crystal & space group & system & method & remark & result \\
\hline
Zn$_2$SnSiAs$_4$ & No. 82 & Zn-site In (site 1 of 2), 1 out of 8 & DFT (LDA) & doubtful: it includes the strain energy of another functional's geometry & substitution energy 0.6 eV \\
Ti$_6$RhCu (100) & No. 139 & 6.4 Å thin film & hybrid DFT (HSE06) & - & density of states within about 0.2 eV of the Fermi level 0.676 states/eV per atom \\
InGaSb$_2$ & No. 26 & In-site Sn, 1 out of 8 & SCAN+rVV10 & doubtful: it includes the strain energy of another functional's geometry & substitution energy 0.7 eV \\
Cu$_2$CdIn$_2$Se$_5$ (010) & No. 8 & 6.2 Å thin film & WC & doubtful: it includes the strain energy of another functional's geometry & surface energy 0.6 J/m2 \\
Ba$_4$Cu$_8$Te$_3$Se$_5$ & No. 6 & - & DFT-PBEsol & - & mean distance from Te to its 4 nearest neighbours 2.615 Å; mean distance from Se to its 4 nearest neighbours 2.501 Å \\
TiSi$_4$C$_5$ & No. 82 & neutral Si-on-C antisite defect (next to 3 Si and 1 Ti), 40 atoms per supercell & hybrid DFT (HSE06) & - & mean outward shift of the defect site's first shell of neighbours 0.326 Å; largest shift of a host atom 0.638 Å \\
MnFe$_2$Co$_3$ (010) & No. 65 & 4.0 Å thin film & hybrid DFT (HSE06) & - & computed band gap 0.0 eV \\
Pt4Au8GaSn11 & C2 & - & DFT (r2SCAN) & - & lattice constant a 12.66 Å; lattice constant b 7.289 Å; lattice constant c 11.98 Å \\
SrNi$_2$Ga$_9$ & No. 191 & Ga-site Cd (2-fold site), 1 out of 18 & r²SCAN+SOC & - & density of states within about 0.4 eV of the Fermi level 0.315 states/eV per atom \\
MnPdTe$_2$ & No. 160 & 2D slab, 2 layers thick & hybrid DFT (HSE06) & - & computed band gap 0.0 eV \\
CaVB$_4$ & No. 191 & - & BEEF-vdW & doubtful: it includes the strain energy of another functional's geometry & formation energy -0.5 eV/atom \\
Zr$_2$InAl (110) & No. 123 & 8.6 Å thin film & HISS & - & density of states within about 0.2 eV of the Fermi level 0.613 states/eV per atom \\